Simulation summary

| Crystal | Symmetry | System | Method | Remark | Result |
|---|---|---|---|---|---|
| wurtzite GaN | P63mc | Mn on Ga's site next to Zn on Ga's site, charge 0, spin 3/2, about Cs symmetry | HSE06 | - | net spin on all the Ga atoms 0.10 electrons; net spin on all the Mn atoms 3.10 electrons; net spin on all the N atoms -0.20 electrons; net spin on all the Zn atoms 0.00 electrons |
| amorphous In-Zn oxide (In:Zn = 1:2) | - | O atom (bonded to 1 In and 3 Zn at 1.89 to 2.28 Å), defect-free, quenched sample 4 | r2SCAN | such values missed their lab check; a learned potential made the glass | quadrupole coupling C_Q of ¹⁷O 2.47 MHz; field-gradient asymmetry η 0.35 |
| Pt-doped Σ11 (113)[1-10] symmetric tilt grain boundary in fcc Rh | - | solute on the Rh site 2.3 Å away from the interface plane, boundary area of 0.84 nm² per solute atom | r2SCAN | this method missed its lab check | segregation energy from a substitutional site in bulk Rh (negative if bound) -0.01 eV |
| gas-phase ion-pair formation e⁻ + W(vtms)(CO)4 → W(CO)4⁻ + SiMe3(vinyl)⁺ + e⁻ | - | vtms: vinyltrimethylsilane | PBE0-D3(BJ)//ωB97X-D3(BJ) | not checked against measurements | thermochemical threshold energy at 0 K 8.97 eV |
| 4H-silicon carbide | - | carbon-on-silicon antisite defect adjacent to a substitutional fluorine impurity at the carbon site, hk configuration, Si(h) and C(k) sites, total magnetic moment 1 μ_B for q = +2 and 0 μ_B for q = +1 | r2SCAN | may be a broken-symmetry spin state; such energies were too low in their lab check | vertical emission energy if radiative (electron capture at charge +2) 0.91 eV; vertical photoionization energy (electron release from charge +1) 1.73 eV; vertical emission energy if radiative (hole capture at charge +1) 0.87 eV; vertical photoionization energy (hole release from charge +2) 1.69 eV |
| W replacing Si at the bilayer graphene/C54 TiSi2(001) coincidence interface | - | substituting for Si 2.0 Å from the interface plane, one solute atom per 0.59 nm², matched at 1:4 surface cells, rotated by 0.1°, graphene strained by -2.8% and -3.4%, with a the shortest axis and c the longest | r²SCAN+rVV10 | not checked against measurements; an idealized interface, with no sites tried inside the graphene | segregation energy from a substitutional site in bulk TiSi2 (negative if bound) -1.75 eV |
| cubic C (carbon) | #227 | substitutional yttrium, charge 0, spin 1/2, about Cs symmetry, nucleus: C with 4 C at 1.50 to 1.59 Å and 1 Y at 2.39 Å, 1.5 Å from the atom with the most spin, mean of 2 alike | PBEsol on HSE06 geometries | - | isotropic ¹³C hyperfine coupling a -8.48 MHz; axial ¹³C hyperfine coupling b (A∥ = a + 2b) 1.21 MHz; net spin on the atom (in its Voronoi cell) 0.005 electrons |
| the reaction Ni(tmeda)Cl2* → Ni(tmeda)Cl* + Cl* on Al/Ni-terminated NiAl(110) precovered with 21.9 Ni per nm² | - | 1.64 nm² cell, tmeda: tetramethylethylenediamine | harmonic transition-state theory on optB88-vdW//rev-vdW-DF2 | the same calculation in rev-vdW-DF2 missed its lab check on clean surfaces' barriers; may be too fast, as any rise to the separated fragments isn't counted; further bonds break past the saddle | log10 of the reaction probability per collision from the gas (300 °C) 0.0 |
| the reaction Ir(cod)(Cp)* → Ir(cyclo[CCHCHCHCH])(cod)* + H* on Ir(211) precovered with 7.7 CO per nm² | - | 1.82 nm² cell, cod: 1,5-cyclooctadiene | r²SCAN+rVV10//rev-vdW-DF2 | the same calculation in rev-vdW-DF2 missed its lab check on clean surfaces' barriers; the saddle has no imaginary mode on a rigid slab; the barrier may be too low, as DFT didn't follow the whole path; the clean surface was searched harder than the layer; it binds differently on the clean surface; the clean surface's value is doubtful | energy of the transition state less that on the clean surface, both relative to the gas 2.25 eV |
| cubic boron arsenide | - | interstitial tin atom, lowest-energy state along the hop path | HSE06 | not checked against measurements | lowest principal value of the elastic dipole (positive if it expands the crystal) (charge 0) 22.9 eV; middle principal value of the elastic dipole (positive if it expands the crystal) (charge 0) 32.1 eV; highest principal value of the elastic dipole (positive if it expands the crystal) (charge 0) 50.2 eV |
| product complex for the gas-phase protonolysis reaction AlCl2F + HF → AlClF2 + HCl | - | spin multiplicity 1 | PBE0-D3(BJ)//ωB97X-D3(BJ) | not checked against measurements | enthalpy at 298 K relative to the separated reactants -64.7 kJ/mol |
| Mo(110)(2×1)-O at half-monolayer coverage, threefold-hollow sites | - | one impact of a neutral 50 eV Ar atom, θ = 0°, aim point 0.1 Å from the topmost Mo atom, impact parameters 1.77 Å to O at 1.1 Å above the top and 1.78 Å to O at 1.1 Å above the top, T = 0 K, at peak force on the projectile | r2SCAN | not checked against measurements; one trajectory, not a mean | potential energy (relative to the slab at rest and the projectile far away) 34.90 eV |